Computed values

Within r²SCAN+rVV10, the reaction Al-O + CH3OH → Al-OCH3 + H-O of one molecule with one Al-O bond in glassy LaAlO3 (at one 1.78 Å bond picked for a low transition state and for a low product, with the attacked Al bonded to 4 O, and the leaving O to 3 Al and 1 La at angles of 91°, 92° and 175° to the bond, in the product) (remark: a learned potential made the glass; other bonds change too; the attacked bond doesn't fully break) is found to have a separation between the Al under attack and the departing O of 1.94 angstrom, a r(Al_attacked–O_molecule) of 1.88 angstrom, an interatomic distance between the reacting molecule's O and the migrating H of 2.33 angstrom and a separation between the departing oxygen and the hydrogen being transferred of 1.00 angstrom.